First-principles data

Ni4InSn6 [I-42m, #121] by r²SCAN -> plasma frequency 4.37 eV, rms Fermi velocity 5.20 ×10⁵ m/s, resistivity times mean free path 14.6 ×10⁻¹⁶ Ω m², lowest plasma frequency 4.29 eV, highest plasma frequency 4.53 eV, resistivity times mean free path along best axis 13.9 ×10⁻¹⁶ Ω m²
MgMn2Ga2 [P4/mbm, #127] by r²SCAN -> plasma frequency 3.62 eV, rms Fermi velocity 6.40 ×10⁵ m/s, resistivity times mean free path 26.5 ×10⁻¹⁶ Ω m², lowest plasma frequency 3.31 eV, highest plasma frequency 4.18 eV, resistivity times mean free path along best axis 18.8 ×10⁻¹⁶ Ω m²
Hf2Te3 [R-3, #148] by r2SCAN+rVV10 -> plasma frequency 2.70 eV, rms Fermi velocity 4.59 ×10⁵ m/s, resistivity times mean free path 32.0 ×10⁻¹⁶ Ω m², lowest plasma frequency 0.78 eV, highest plasma frequency 3.26 eV, resistivity times mean free path along best axis 22.1 ×10⁻¹⁶ Ω m²
La2Ag2In3 [Cmcm, #63] by r²SCAN -> plasma frequency 2.61 eV, rms Fermi velocity 2.85 ×10⁵ m/s, resistivity times mean free path 23.0 ×10⁻¹⁶ Ω m², lowest plasma frequency 2.24 eV, highest plasma frequency 3.03 eV, resistivity times mean free path along best axis 18.5 ×10⁻¹⁶ Ω m²
Ba3Rh7B2 [R-3m, #166] by r²SCAN -> plasma frequency 3.40 eV, rms Fermi velocity 4.01 ×10⁵ m/s, resistivity times mean free path 17.7 ×10⁻¹⁶ Ω m², lowest plasma frequency 2.86 eV, highest plasma frequency 4.27 eV, resistivity times mean free path along best axis 11.1 ×10⁻¹⁶ Ω m²
YbMnGe [Pnma, #62] by r²SCAN -> plasma frequency 1.04 eV, rms Fermi velocity 1.26 ×10⁵ m/s, resistivity times mean free path 63.0 ×10⁻¹⁶ Ω m², lowest plasma frequency 0.84 eV, highest plasma frequency 1.15 eV, resistivity times mean free path along best axis 48.3 ×10⁻¹⁶ Ω m²
Y2Pt12Si7 [P-3, #147] by r²SCAN -> plasma frequency 2.35 eV, rms Fermi velocity 3.91 ×10⁵ m/s, resistivity times mean free path 36.5 ×10⁻¹⁶ Ω m², lowest plasma frequency 1.90 eV, highest plasma frequency 3.06 eV, resistivity times mean free path along best axis 22.3 ×10⁻¹⁶ Ω m²
La3Zn2In2 [C2/m, #12] by r²SCAN -> plasma frequency 2.77 eV, rms Fermi velocity 3.13 ×10⁵ m/s, resistivity times mean free path 22.0 ×10⁻¹⁶ Ω m², lowest plasma frequency 2.14 eV, highest plasma frequency 3.55 eV, resistivity times mean free path along best axis 14.8 ×10⁻¹⁶ Ω m²
BaPdAgGe2 [I-4m2, #119] by r²SCAN -> plasma frequency 4.85 eV, rms Fermi velocity 6.51 ×10⁵ m/s, resistivity times mean free path 14.6 ×10⁻¹⁶ Ω m², lowest plasma frequency 4.38 eV, highest plasma frequency 5.67 eV, resistivity times mean free path along best axis 11.9 ×10⁻¹⁶ Ω m²
CaMg2Zn2Sn2 [R-3m, #166] by r²SCAN -> plasma frequency 3.45 eV, rms Fermi velocity 7.74 ×10⁵ m/s, resistivity times mean free path 34.1 ×10⁻¹⁶ Ω m², lowest plasma frequency 2.56 eV, highest plasma frequency 3.82 eV, resistivity times mean free path along best axis 29.0 ×10⁻¹⁶ Ω m²
Sr4Mg3Ga [P4/mmm] by r²SCAN -> plasma frequency 3.79 eV, rms Fermi velocity 5.14 ×10⁵ m/s, resistivity times mean free path 19.5 ×10⁻¹⁶ Ω m², lowest plasma frequency 3.53 eV, highest plasma frequency 3.91 eV, resistivity times mean free path along best axis 18.1 ×10⁻¹⁶ Ω m²
Ta3In [P4/mmm, #123] by r²SCAN -> plasma frequency 3.85 eV, rms Fermi velocity 4.69 ×10⁵ m/s, resistivity times mean free path 16.8 ×10⁻¹⁶ Ω m², lowest plasma frequency 3.05 eV, highest plasma frequency 4.19 eV, resistivity times mean free path along best axis 14.3 ×10⁻¹⁶ Ω m²